DFT results

compound; space group; method; result
monoclinic Sr₂Ti₄O₉F₂; C2/m, monoclinic; r2SCAN; bulk modulus K 132 GPa
hexagonal Ca₂CuAl₃; P6₃/mmc, hexagonal; r2SCAN; interband ε2 averaged over 800–2500 nm 49
orthorhombic SnO (stannous oxide); Pca2₁, orthorhombic; r²SCAN+rVV10; "effective mass of electrons along the crystallographic c axis 0.42 m_0; conduction-band effective mass along a 0.60 m_0; electron effective mass me* along the b direction 0.63 m_0"
monoclinic Na₂Ag₂CuCl₆; C2/m, monoclinic; r2SCAN; formation energy -1.2 eV atom⁻¹
monoclinic NH₄WCl₆; C2/c, monoclinic; r²SCAN+U+rVV10; "largest sphere-integrated spin magnetisation 0.64 Bohr magnetons; average spin splitting in the highest 1 eV of occupied states 0.047 eV; mean spin-splitting energy over the first 1 eV of the unoccupied bands 0.035 eV"
CaCuF6; P-1; r2SCAN; "hole effective mass mh* at 16° to the [111] axis 3.5 m_0; hole effective mass mh* at 9° to the [01−1] axis 13 m_0; hole effective mass mh* at 17° to the [1−10] axis 32 m_0"
triclinic (VO)₃(AsO₄)₂·2H₂O; P-1, triclinic; r²SCAN+U; "nearest-neighbour bond length d(H–O) 0.98 Å; nearest-neighbour bond length d(V–O) 1.63 Å; nearest-neighbour bond length d(As–O) 1.67 Å"
orthorhombic Sr₅LaMg₆; Immm, orthorhombic; r2SCAN; "nearest-neighbour bond length d(La–Mg) 3.48 Å; nearest-neighbour bond length d(Sr–Mg) 3.55 Å"